Computed values

| Formula | Symmetry | Theory | Volume-normalized absorption cross section of a small nanosphere in water (400–700 nm) [μm²/μm³] | Volume-normalized absorption cross section of a small nanosphere in water (700–1350 nm) [μm²/μm³] |
|---|---|---|---|---|
| Pa₄OsRh₃ | Pmm2, orthorhombic | r²SCAN | 9.7 | 4.7 |
| Ni₃Co₃Te₈ | R-3m, rhombohedral | r²SCAN | 18 | 5.7 |
| CaNiRh₂B | P4/mmm, tetragonal | r²SCAN | 16 | 3.8 |
| Mg₂CuAg₅ | Pbam, orthorhombic | r²SCAN | 28 | 0.51 |
| ErSi | Pnma, orthorhombic | r²SCAN | 12 | 6.9 |
| DyAgSb2 | P4/nmm | r²SCAN | 14 | 6.3 |
| CaLaN | P4/nmm | r²SCAN+rVV10 | 25 | 17 |
| Sr3Ga2Ge2 | Immm | r²SCAN | 11 | 4.3 |
| Mn₂Fe | Cmcm, orthorhombic | r²SCAN | 15 | 4.9 |
| ZrPd₅Ge | P4/mmm, tetragonal | r²SCAN | 11 | 2.6 |
| Ba₄In₆Bi₇ | Im-3m, cubic | r²SCAN+rVV10 | 14 | 4.6 |
| La₂NiPtP₂ | P-6m2, hexagonal | r²SCAN | 15 | 6.4 |
| YScSn2 | Pmc21 | r²SCAN | 13 | 6.9 |
| CaZnIn₂ | Cmcm, orthorhombic | r²SCAN | 10 | 4.0 |
| Nd₆Pd₁₃Zn₄ | Im-3m, cubic | r²SCAN | 17 | 5.0 |
| Ru₅CuGa₆ | Immm, orthorhombic | r²SCAN | 16 | 7.2 |